First-principles data

| crystal | symmetry | functional | result |
|---|---|---|---|
| AuSc | Pm-3m, no. 221 | r2SCAN | mean Bader charge (Sc) 1.66 e; mean Bader charge (Au) -1.66 e |
| CrMnCdS$_4$ | Imma, no. 74 | r2SCAN | mean Bader charge (Cd) 0.94 e; mean Bader charge (Mn) 1.36 e; mean Bader charge (Cr) 1.44 e; mean Bader charge (S) -0.93 e |
| Y$_6$C$_3$S$_2$ | C2/m, no. 12 | r2SCAN | mean Bader charge (Y) 1.71 e; mean Bader charge (C) -2.37 e; mean Bader charge (S) -1.58 e |
| SnAsSe$_4$ | C2/m, no. 12 | r2SCAN+rVV10 | mean Bader charge (Sn) 1.36 e; mean Bader charge (As) 0.64 e; mean Bader charge (Se) -0.50 e |